First-principles data

r²SCAN+U predicts that orthorhombic CoZnSi2O6 (Pbca) has a mean atomic volume of 10.6 Å³/atom.
r²SCAN+rVV10 gives monoclinic Hg3TlCl7 (C2/m) a mean atomic volume of 26.6 Å³/atom.
r²SCAN predicts that trigonal AlNi4Zr2Sb (P-3m1) has a mean atomic volume of 15.2 Å³/atom.
r²SCAN+U predicts that monoclinic PuCs3F7 (Cm) has a mean atomic volume of 23.6 Å³/atom.
r²SCAN gives cubic FeNi8S8 (Fm-3m) a mean atomic volume of 14.7 Å³/atom.
r²SCAN gives CaBi4Si3O13 (P63) a mean atomic volume of 13.6 Å³/atom.
r²SCAN predicts that tetragonal CuNi4Y2Ge3 (P-4m2) has a mean atomic volume of 15.5 Å³/atom.
r²SCAN predicts that monoclinic CoMn3AsP3 (Pm) has a mean atomic volume of 12.8 Å³/atom.
r²SCAN predicts that orthorhombic Ir2RuNb3 (Cmmm) has a mean atomic volume of 15.8 Å³/atom.
r²SCAN+U predicts that rhombohedral WLaRa2O6 (R-3m) has a mean atomic volume of 16.6 Å³/atom.
r²SCAN gives orthorhombic Co2Y6Sb (Immm) a mean atomic volume of 25.7 Å³/atom.
r²SCAN gives MnFeB3 (Cmcm) a mean atomic volume of 7.9 Å³/atom.
r²SCAN gives monoclinic Sc6SiSe2S3 (C2/m) a mean atomic volume of 19.1 Å³/atom.
r²SCAN+rVV10 predicts that monoclinic ReTl2KCl8 (P2/m) has a mean atomic volume of 28.7 Å³/atom.
r²SCAN+U predicts that triclinic NiZnAg2F6 (P-1) has a mean atomic volume of 12.3 Å³/atom.
r²SCAN+U predicts that rhombohedral Co2Fe3WP6O24 (R3) has a mean atomic volume of 12.2 Å³/atom.
r²SCAN predicts that monoclinic MgSr3Ba6 (P21/m) has a mean atomic volume of 57.4 Å³/atom.
r²SCAN predicts that tetragonal Fe4NbZr3 (P4/mmm) has a mean atomic volume of 15.7 Å³/atom.
r²SCAN predicts that monoclinic Ga3ZnSc3 (C2/m) has a mean atomic volume of 18.8 Å³/atom.
r²SCAN gives tetragonal PtRuYGe2 (I-4m2) a mean atomic volume of 17.7 Å³/atom.
r²SCAN predicts that orthorhombic Ga6Mn6Sc (Imm2) has a mean atomic volume of 15.2 Å³/atom.
r²SCAN gives tetragonal In2Ni9Y (P4/mbm) a mean atomic volume of 13.4 Å³/atom.
r²SCAN gives monoclinic Zn2Pt2Pd5 (Cc) a mean atomic volume of 14.7 Å³/atom.
r²SCAN+rVV10 gives C3H5F5N2Ti (P-1) a mean atomic volume of 10.2 Å³/atom.